clean (001) face of TiSi2 in the C54 structure, Cl atom (bonded to Ti of the surface) of reacted SiMe2Cl2 (split into C2H6ClSi (on Si and Ti) and Cl (on Ti)), coverage 0.64 per nm² by PBEsol ΔSCF on r2SCAN+rVV10 geometries (remark: its lab check passed, but had no case like this; the thin slab distorts; the surface is metastable, as it has a lower form; other products may be lower) -> Cl 2p3/2 binding energy (referenced to the Fermi level, calibrated to one measured line) 198.20 eV